DFT results

With r²SCAN, we obtain for AgGaC4N4 (space group P-43m, no. 215) (remark: without LO-TO splitting) an ω_max(Γ) of 2289 1/cm.
Calculations on FrCsAgTlCl6 (space group F-43m, no. 216) with r²SCAN yield a ρ of 4.868 g/cc, an average nearest-neighbour interatomic distance of 2.861 Å, a cell length a of 10.63 Å and an average of the 6 shortest interatomic distances from the Tl site of 2.629 Å.
With PBEsol, we obtain for Ru4C2SSe (space group P-6m2, no. 187) a near-Fermi-level density of states (DOS, window half-width ≈ 0.2 eV) of 0.717 states/eV per atom.
Calculations on Fe6AlGe (space group P4/mmm, no. 123) with HSE06 yield a near-Fermi-level density of states (DOS, window half-width ≈ 0.2 eV) of 0.377 states/eV per atom, a degree of spin polarisation around EF of -26.04 % and a largest local magnetic moment (spin contribution) of 3.066 μ_B.
With PBEsol+D3(BJ), we obtain for AgHg2InSe3S (space group Cm, no. 8) (remark: doubtful: it includes the strain energy of another functional's geometry) an energy of mixing ΔE_mix (reference states: AgHg2InS4 and AgHg2InSe4, both in space group Cm) of 8.170 meV per atom.
With r²SCAN, we obtain for ZnAl2SnN4 (space group Pm, no. 6) (remark: doubtful) a static relative permittivity of 10.
With HSE06, we obtain for SrPbO2 (space group Pmc21) a calculated electronic band gap of 2.1 eV.
With r²SCAN+D3(BJ)-ATM, we obtain for α-Ga4GeO8 (space group C2/m) (remark: doubtful: it includes the strain energy of another functional's geometry) a formation enthalpy of -2.1 eV/atom.